Simulation summary

optB88-vdW//r2SCAN+rVV10 predicts that TiI4 adsorbed on a full inhibitor layer of aniline (bound by aniline → C6H6N* + ½ H2; 4.5 per nm²), less one molecule per cell, on bare TiN(100) (1.78 nm² cell) (remark: not checked against measurements) has a molecular E_ads, negative for exothermic adsorption of -0.84 eV.
r2SCAN+rVV10 predicts that the reaction N-H* + MoO2Cl2 → N-MoO2Cl* + HCl at a full inhibitor layer of aniline (bound by aniline + NH2* → C6H6N* + NH3; 3.8 per nm²), less one molecule per cell, on aminated (001) surface of monoclinic HfO2 with bridging NH2 and OH densities of 3.8 and 3.8 nm⁻², respectively (1.06 nm² supercell) (remark: an unconfirmed saddle; the slab has a lower form) has a length of the reacting H–Cl bond in the transition-state structure of 1.41 Å, a length of the reacting Mo–N bond in the transition-state structure of 2.11 Å, a length of the reacting N–H bond in the transition-state structure of 1.62 Å and a length of the reacting Mo–Cl bond in the transition-state structure of 3.56 Å.